crystal & space group & method & remark & result \\
\hline
Hg-Bi compound Hg$_3$Bi$_2$ & P$\bar{3}$m1, No. 164 & DFT-PBEsol & doubtful & average DOS within approximately ±0.2 eV of the Fermi level 0.494 states/eV per atom \\
indium gallium aluminum nitride (In$_2$GaAlN$_4$) & Cm, No. 8 & r²SCAN+D3(BJ) & doubtful: it includes the strain energy of another functional's geometry & enthalpy of formation -0.59 eV per atom \\